formula  symmetry  system  method  remark  highest phonon wavenumber at q = 0 (without LO–TO splitting) [cm⁻¹]
Cd3HgZn2Te6  Cm  +3% biaxial strain in the (100) plane, other dimensions held  DFT-PBEsol  without LO-TO splitting  161
Si5CGe4  R3m  -3% uniaxial strain along [0001], other dimensions held  SevenNet-l3i5 (machine-learned potential)  without LO-TO splitting  710